Simulation summary

Calculations on YGeTe4 [Cmcm, orthorhombic] with r2SCAN+D4 yield a width of the hyperbolic range of photon energy of 1.77 eV, a chroma C* of 16, a lightness L* of 60, a redness a* of 15, a yellowness b* of -4 and a least plasma energy over polarisations of 0.19 eV. With r2SCAN+rVV10 with independent particles and HSE06's gap, where absorption reaches 1 per μm, we obtain for Rb4ZnO3 [P-1, triclinic] (remark: by direct transitions alone, 0.09 eV above the indirect gap) a photon energy at which absorption reaches 1 per μm of 3.10 eV. With r²SCAN, we obtain for LiMgGa4 [P-6m2, hexagonal] a volume of 17.7 Å³/atom. With r2SCAN+rVV10, we obtain for Cs3RbKI5 [R3m, rhombohedral] a volume of 44.2 Å³/atom. Calculations on Hg3(SO4)S2 [Cm] with rev-vdW-DF2 yield a density of 5.80 g/cm³. With r2SCAN+rVV10, we obtain for rock-salt ScAs [Fm-3m, cubic] a magnetic moment of 0.00 μB/atom. With r2SCAN, averaged at 300 K, we obtain for Ba3Pb5S8 [R3m, rhombohedral] a mean hole mass of 0.30 mₑ. Calculations on CsIO3 [R3m, rhombohedral] with G₀W₀@r2SCAN (with r2SCAN's spin-orbit coupling added) yield a theoretical least direct gap by G0W0 with spin-orbit coupling of 5.02 eV and a theoretical excess of the least direct gap over the band gap by G0W0 with spin-orbit coupling of 0.00 eV.